single Cu adatom at a close-packed Cu(100) step with Ru occupying half of the edge sites in alternation by RPBE (remark: the same calculation in r2SCAN+rVV10 missed its lab check on barriers; the added element's arrangement is assumed) -> upper-terrace diffusion barrier (hopping) 0.513 eV, hopping activation energy along the base of the step 0.273 eV, step-descent barrier by hopping, from the upper step edge 0.571 eV, Schwoebel barrier for hopping over the step edge (descent saddle less terrace saddle) -0.121 eV, step-down diffusion barrier via atomic exchange, relative to the upper-edge site 0.415 eV, ES barrier for descent by exchange, E_saddle(step) − E_saddle(terrace) -0.277 eV